First-principles data

According to r²SCAN, MoMn2Pd9 in #123 has a formation energy from the elements of -0.26 eV atom⁻¹.
According to r²SCAN, Zr2CuAl5 in #55 has a formation energy from the elements of -0.53 eV atom⁻¹.
At the r²SCAN level, ErCu2Ge2 in #139 shows a formation energy from the elements of -0.53 eV atom⁻¹.
At the r²SCAN level, FeRu2Ir9 in P4/mmm shows a formation energy from the elements of -0.07 eV atom⁻¹.
According to r²SCAN, Y7Ir2Te2 in #44 has a formation energy from the elements of -1.02 eV atom⁻¹.
According to r²SCAN+U, AgNiCoF6 in #15 has a formation energy from the elements of -1.98 eV atom⁻¹.
According to r²SCAN+rVV10, K2TlCaCl6 in #14 has a formation energy from the elements of -2.04 eV atom⁻¹.
According to r²SCAN, NaLi2AcAs2 in #164 has a formation energy from the elements of -1.11 eV atom⁻¹.
At the r²SCAN level, MgZr4Ir5 in #123 shows a formation energy from the elements of -0.83 eV atom⁻¹.
At the r²SCAN+rVV10 level, Li2HfI6 in #148 shows a formation energy from the elements of -1.20 eV atom⁻¹.
According to r²SCAN, K3Ag2F7 in #68 has a formation energy from the elements of -2.18 eV atom⁻¹.
According to r²SCAN+rVV10, Cs4La3USe8 in #166 has a formation energy from the elements of -1.98 eV atom⁻¹.
At the r²SCAN level, Sr3RhIn3Ge2 in #189 shows a formation energy from the elements of -0.61 eV atom⁻¹.
At the r²SCAN level, Rb3Li2TiF9 in #164 shows a formation energy from the elements of -3.33 eV atom⁻¹.
At the r²SCAN+rVV10 level, LiTeO2Br in #11 shows a formation energy from the elements of -1.38 eV atom⁻¹.
According to r²SCAN, TaWCr2 in #225 has a formation energy from the elements of 0.09 eV atom⁻¹.
At the r²SCAN+U level, Ba2SmMoO6 in P-1 shows a formation energy from the elements of -3.03 eV atom⁻¹.
At the r²SCAN+rVV10 level, RbAuI2Br2 in #14 shows a formation energy from the elements of -0.76 eV atom⁻¹.
According to r²SCAN+rVV10, Ag3InGa8Se14 in #8 has a formation energy from the elements of -0.61 eV atom⁻¹.
At the r²SCAN level, MoGaAl4 in #182 shows a formation energy from the elements of -0.22 eV atom⁻¹.
According to r²SCAN, CuGeF6 in P21/c has a formation energy from the elements of -2.33 eV atom⁻¹.
According to r²SCAN+rVV10, Tl3La2NdTe6 in C2/m has a formation energy from the elements of -1.30 eV atom⁻¹.
According to r²SCAN+rVV10, Y5Bi3 in #62 has a formation energy from the elements of -0.89 eV atom⁻¹.
At the r²SCAN level, La2IrZn3Ga4 in #115 shows a formation energy from the elements of -0.59 eV atom⁻¹.
According to r²SCAN, Pd2Pt5Al in #55 has a formation energy from the elements of -0.37 eV atom⁻¹.
According to r²SCAN, CaYZn in #107 has a formation energy from the elements of -0.18 eV atom⁻¹.
According to r²SCAN, MgAu5In2 in #139 has a formation energy from the elements of -0.23 eV atom⁻¹.
According to r²SCAN, Cu5Sn in #12 has a formation energy from the elements of 0.05 eV atom⁻¹.
According to r²SCAN, Ni25Ge9 in #147 has a formation energy from the elements of -0.21 eV atom⁻¹.
At the r²SCAN level, CaNiPtSi2 in #119 shows a formation energy from the elements of -0.82 eV atom⁻¹.
At the r²SCAN level, Al5Se8 in #216 shows a formation energy from the elements of -0.88 eV atom⁻¹.
At the r²SCAN+U level, CuNiF4 in P21/c shows a formation energy from the elements of -2.09 eV atom⁻¹.